DFT results

formula  space group  theory  bulk elastic modulus [GPa]
tetragonal LiInO2  -  r²SCAN  108
lithium palladium germanide (Li2PdGe)  No. 216  r²SCAN  82
CuPdS2  Pmna  r²SCAN  95
magnesium zinc selenide (Mg3ZnSe4)  No. 31  r²SCAN+rVV10  54
hafnium titanium antimonide (HfTi2Sb)  No. 131  r²SCAN  114
PdIn3Sn4  I4/mmm  r²SCAN+rVV10  62
YFe2SiC  No. 63  r²SCAN  142
thorium iridium silicide (ThIr2Si2)  No. 129  r²SCAN  204